Calculated properties

We ran rev-vdW-DF2 on TaSn3Te5SSe2 (Pm) and found that its atomic volume is 29 A^3/atom.